r²SCAN+rVV10 predicts that the reaction Si-N + NH3 → Si-NH2 + H-N of one molecule with one Si-N bond in amorphous Hf2Si2O5N2 (at one 1.7 Å bond picked as typical, with the attacked Si bonded to 2 O and 2 N, and the leaving N to 3 Si at angles of 122° and 123° to the bond, with the molecule beside it, before it reacts) (remark: a learned potential made the glass; other bonds change too) has a leaving-group distance d(Si–N_lg) at the attacked Si of 1.70 Å, a distance between the attacked Si and the N of the molecule of 4.87 Å, a N(molecule)–H(transferred) distance of 1.03 Å and a leaving N–transferred H separation of 4.54 Å.
r²SCAN+rVV10 predicts that the reaction Si-N + NH3 → Si-NH2 + H-N of one molecule with one Si-N bond in amorphous Si3N4 (at one 1.8 Å bond picked for a low transition state, with the attacked Si bonded to 4 N, and the leaving N to 3 Si at angles of 114° and 115° to the bond, with the molecule beside it, before it reacts) (remark: a learned potential made the glass; other bonds change too) has a leaving-group distance d(Si–N_lg) at the attacked Si of 1.82 Å, a distance between the attacked Si and the N of the molecule of 3.52 Å, a N(molecule)–H(transferred) distance of 1.02 Å and a leaving N–transferred H separation of 3.09 Å.